With r2SCAN+rVV10//rev-vdW-DF2, we obtain for cyclo[CH(CH3)CH2CH2CH2CH2]* on Rh(211) (remark: the same calculation in rev-vdW-DF2 missed its lab check on binding energies; the slab's lower magnetic state isn't used) a ΔG of adsorption at 200 °C and a pressure of 10 Pa, harmonic adsorbate model of 0.12 eV, a ΔG of adsorption at 300 °C and a pressure of 10 Pa, harmonic adsorbate model of 0.38 eV and a ΔG of adsorption at 400 °C and a pressure of 10 Pa, harmonic adsorbate model of 0.64 eV. Calculations on the CH3I adsorbate on Mo(111) with optB88-vdW//rev-vdW-DF2 (remark: the same calculation in rev-vdW-DF2 missed its lab check on binding energies) yield a ΔG of adsorption at 200 °C and a pressure of 10 Pa, harmonic adsorbate model of -0.04 eV, a ΔG of adsorption at 300 °C and a pressure of 10 Pa, harmonic adsorbate model of 0.18 eV and a ΔG of adsorption at 400 °C and a pressure of 10 Pa, harmonic adsorbate model of 0.39 eV. Calculations on SiH3Cl(ads) on hex. MoSi2(10-11) (Si-term.) with r2SCAN+rVV10//rev-vdW-DF2 (remark: the same calculation in rev-vdW-DF2 missed its lab check on binding energies) yield a ΔG of adsorption at 200 °C and a pressure of 10 Pa, harmonic adsorbate model of 0.74 eV, a ΔG of adsorption at 300 °C and a pressure of 10 Pa, harmonic adsorbate model of 0.94 eV and a ΔG of adsorption at 400 °C and a pressure of 10 Pa, harmonic adsorbate model of 1.15 eV. With optB88-vdW//rev-vdW-DF2, we obtain for AlCpI2 adsorbed on Al-terminated γ-TiAl(110) (remark: the same calculation in rev-vdW-DF2 missed its lab check on binding energies; some starts fell apart, so it may be short-lived) a ΔG of adsorption at 200 °C and a pressure of 10 Pa, harmonic adsorbate model of -0.59 eV, a ΔG of adsorption at 300 °C and a pressure of 10 Pa, harmonic adsorbate model of -0.32 eV and a ΔG of adsorption at 400 °C and a pressure of 10 Pa, harmonic adsorbate model of -0.04 eV.